First-principles data

With DFT-r2SCAN, we obtain for Ta in Ru a change in stacking fault energy per unit solute concentration of -15.138 mJ/m² per at.%, a stacking fault energy (SFE) of the pure host of 702.062 mJ/m² and a volume change per dissolved impurity atom of 4.084 Å^3. With DFT-r2SCAN, we obtain for bismuth in copper a change in stacking fault energy per unit solute concentration of -8.449 mJ/m² per at.%, a stacking fault energy (SFE) of the pure host of 51.074 mJ/m² and a volume change per dissolved impurity atom of 16.299 Å^3. Calculations on antimony in copper with DFT-r2SCAN yield a change in stacking fault energy per unit solute concentration of -8.067 mJ/m² per at.%, a stacking fault energy (SFE) of the pure host of 51.074 mJ/m² and a volume change per dissolved impurity atom of 11.550 Å^3. Calculations on selenium in ruthenium with DFT-r2SCAN yield a change in stacking fault energy per unit solute concentration of -54.226 mJ/m² per at.%, a stacking fault energy (SFE) of the pure host of 702.062 mJ/m² and a volume change per dissolved impurity atom of 2.529 Å^3. With DFT-r2SCAN, we obtain for Sn in Ag a change in stacking fault energy per unit solute concentration of -1.361 mJ/m² per at.%, a stacking fault energy (SFE) of the pure host of 18.212 mJ/m² and a volume change per dissolved impurity atom of 5.849 Å^3. Calculations on V in Cu with DFT-r2SCAN yield a change in stacking fault energy per unit solute concentration of 0.309 mJ/m² per at.%, a stacking fault energy (SFE) of the pure host of 51.074 mJ/m² and a volume change per dissolved impurity atom of 3.911 Å^3. With DFT-r2SCAN, we obtain for bismuth in silver a change in stacking fault energy per unit solute concentration of -2.891 mJ/m² per at.%, a stacking fault energy (SFE) of the pure host of 18.212 mJ/m² and a volume change per dissolved impurity atom of 12.778 Å^3.